Computed values

Formula	Space group	Functional	Remark	Result
Ag4SiCS6	No. 6	DFT-r2SCAN	-	avg. 1NN shell distance (S site) 1.970 Å
Hg5Se4Te	No. 160	BEEF-vdW	doubtful: it includes the strain energy of another functional's geometry	heat of formation -0.05 eV atom⁻¹
NbAsO5	No. 129	DFT-r2SCAN	doubtful	harmonic mean of the directional hole effective masses 2.281 m_e
Ti3Pt2NiSi3	Cc	DFT-HSE06	-	calculated band gap 1.34 eV